At the optB88-vdW//rev-vdW-DF2 level, the dissociation of adsorbed CH3CH(CH3)OH into adsorbed CH3CH(CH2)OH and H on Ru(0001) with 1.9 preadsorbed Cp ligands per nm² (1.59 nm² cell) (remark: the same calculation in rev-vdW-DF2 missed its lab check on clean surfaces' barriers; any barrier to entering the layer is left out) shows an E_TS − E(gas-phase reactant) of 0.02 eV.

According to optB88-vdW//rev-vdW-DF2, the reaction CH3CH2OH* → CH2CH2OH* + H* on Mo(110) precovered with 2.7 CH2CHCH2 per nm² (1.12 nm² cell) (remark: the same calculation in rev-vdW-DF2 missed its lab check on clean surfaces' barriers; any barrier to entering the layer is left out) has an E_TS − E(gas-phase reactant) of 0.00 eV.

At the r²SCAN+rVV10//rev-vdW-DF2 level, the reaction Cu(P(CH3)3)(acac)* → Cu(acac)* + P(CH3)3* on Al-terminated θ-CuAl2(001) precovered with 1.6 acac per nm² (1.83 nm² cell, acac: acetylacetonate) (remark: the same calculation in rev-vdW-DF2 missed its lab check on clean surfaces' barriers; the saddle has no imaginary mode on a rigid slab; the surface itself rearranges; any barrier to entering the layer is left out) shows an E_TS − E(gas-phase reactant) of -3.15 eV.

According to RPBE//rev-vdW-DF2, the reaction Rh(EtCp)(chd)* → Rh(chd)* + (EtCp)* on Rh(211) precovered with 11.2 H per nm² (1.78 nm² cell, chd: 1,3-cyclohexadiene) (remark: the saddle has no imaginary mode on a rigid slab; an earlier saddle may be higher) has an E_TS − E(gas-phase reactant) of 0.69 eV.

According to r²SCAN+rVV10//rev-vdW-DF2, the surface reaction IrF6_ads → IrF5_ads + F_ads on Ir(211) with 7.3 × 10¹⁴ cm⁻² of preadsorbed NH (1.09 nm² cell) (remark: the same calculation in rev-vdW-DF2 missed its lab check on clean surfaces' barriers; the layer rearranges into a higher form than its reference, and a lower one may exist) has an E_TS − E(gas-phase reactant) of -3.03 eV.

According to r²SCAN+rVV10//rev-vdW-DF2, the reaction Al(CH3)3* → Al(CH3)2* + CH3* on Al-terminated RuAl(100) precovered with 2.5 (EtCp) per nm² (1.61 nm² cell) (remark: the same calculation in rev-vdW-DF2 missed its lab check on clean surfaces' barriers; the barrier may be far too high, as the path may not begin at the reactant's lowest pose; the saddle has no imaginary mode on a rigid slab; the layer rearranges into a higher form than its reference, and a lower one may exist; the search may have missed a lower arrangement of the layer; any barrier to entering the layer is left out) has an E_TS − E(gas-phase reactant) of 0.02 eV.

At the rev-vdW-DF2 level, the decomposition of MoOCl4* to MoCl4* + O* over silicon-terminated tetragonal MoSi2(112) with preadsorbed molybdenum (19.4 atoms/nm²) (1.24 nm² cell) (remark: this method missed its lab check on clean surfaces' barriers; the barrier may be far too high, as the path may not begin at the reactant's lowest pose) shows an E_TS − E(gas-phase reactant) of -7.10 eV.